Simulation summary

- diamond cubic silicon, substitutional As complexed with substitutional As, total magnetization (μB): 0 for q = +2, 1 for q = +1: r²SCAN (remark: the pair isn't bound at some charges) configuration coordinate displacement ΔQ for the +2/+1 transition 1.74 amu^½ Å, maximum atomic displacement between charge states +2 and +1 0.10 Å
- 4H-silicon carbide, F interstitial complexed with antisite C on the Si sublattice, at the h site of Si, total magnetic moment 1 μ_B for q = 0 and 0 μ_B for q = -1, metastable configuration for q = -1: HSE06 (remark: one charge is never the lowest (negative U); the pair isn't bound at some charges) configuration coordinate displacement ΔQ for the 0/-1 transition 1.97 amu^½ Å, maximum atomic displacement between charge states 0 and -1 0.30 Å
- rutile (titania), F substituting for O, total magnetization (μB): 0 for q = +1, 1 for q = 0: DD-r2SCAN (remark: depends on the cell's size) configuration coordinate displacement ΔQ for the +1/0 transition 2.29 amu^½ Å, maximum atomic displacement between charge states +1 and 0 0.13 Å
- wurtzite gallium(III) nitride, H interstitial complexed with S substituting for N, total magnetization (μB): 0 for q = +2, 1 for q = +1: HISS (remark: one charge is never the lowest (negative U); the pair isn't bound at some charges) configuration coordinate displacement ΔQ for the +2/+1 transition 2.55 amu^½ Å, maximum atomic displacement between charge states +2 and +1 0.28 Å
- monoclinic ZrO2 (P21/c), Se on O's site, on the O site with 3 Zr neighbours at a mean 2.09 Å, net spin 0 μB at charge +8 and 1 μB at charge +7: r²SCAN (remark: it has rearranged away from the named sites; one charge is never the lowest (negative U); an unsure charge correction) configuration coordinate displacement ΔQ for the +8/+7 transition 4.93 amu^½ Å, maximum atomic displacement between charge states +8 and +7 0.53 Å
- hexagonal La2O3 (P-3m1), Ni on La's site, net spin 3 μB at charge 0 and 2 μB at charge -1: r²SCAN configuration coordinate displacement ΔQ for the 0/-1 transition 2.24 amu^½ Å, maximum atomic displacement between charge states 0 and -1 0.19 Å
- ordered Hf0.5Zr0.5O2 (Pc), interstitial O, spin state with total moment 0 μB for defect charge +2 and 1 μB for defect charge +1, metastable form of the defect at charge +2: r²SCAN (remark: one charge is never the lowest (negative U); one charge would lose its carrier to a band) configuration coordinate displacement ΔQ for the +2/+1 transition 5.15 amu^½ Å, maximum atomic displacement between charge states +2 and +1 0.66 Å
- cubic diamond (carbon), C vacancy complexed with substitutional Be, total magnetization (μB): 2 for q = -2, 1 for q = -3: HSE06 (remark: an unsure charge correction) configuration coordinate displacement ΔQ for the -2/-3 transition 0.60 amu^½ Å, maximum atomic displacement between charge states -2 and -3 0.16 Å
- alpha-Al2O3 (R-3c), Ge on Al's site next to a vacancy of O, net spin 0 μB at charge -1 and 1 μB at charge -2: HSE06 configuration coordinate displacement ΔQ for the -1/-2 transition 7.20 amu^½ Å, maximum atomic displacement between charge states -1 and -2 0.76 Å
- H_i in the interfacial region of Al2O3 on Ge(001), 2.2 Å into the Ge from interface 2, the lower (001) face of Ge against Al2O3, bonded to 1 O at charge +1, bonded to 1 Ge at charge -1: HSE06 (remark: one site in one model; one charge is only metastable; its depth differs with its charge; this method missed its lab check; includes rebonding) configuration coordinate displacement ΔQ for the +1/-1 transition 12.0 amu^½ Å
- zinc-blende InP (F-43m), Rh on In's site, net spin 2 μB at charge 0 and 3 μB at charge -1: DD-r2SCAN (remark: the spin is unsure) configuration coordinate displacement ΔQ for the 0/-1 transition 2.38 amu^½ Å, maximum atomic displacement between charge states 0 and -1 0.12 Å
- baddeleyite-type hafnia, In substituting for Hf complexed with F substituting for O, O site, CN = 3 (Hf), d_avg = 2.08 Å, M = 1 μB (q = +1), 0 μB (q = 0): DD-r2SCAN configuration coordinate displacement ΔQ for the +1/0 transition 3.29 amu^½ Å, maximum atomic displacement between charge states +1 and 0 0.17 Å